HISS+SOC run on Au3Cu2, (001)-cut slab, about 13 Å thick ({111} on the underlying tetragonal axes), with Ag for the outermost Au finished: work function Φ = 4.1 eV
rev-vdW-DF2 run on lutetium dodecaboride (Fm-3m, No. 225), (001)-oriented surface, 7.4 Å film finished: work function Φ = 5.4 eV; vs experimental value: LuB12 (phase not stated): work function = 4.3 eV (compact sample, effective value at 1900 K, thermionic emission)
optB88-vdW run on PtSnNb2S8 (Pm), sheet, 1 layer finished: work function Φ = 6.0 eV
r2SCAN+rVV10 run on Pd4Au3In2 (C2/m), (100) surface, 8.3 Å film finished: work function Φ = 4.7 eV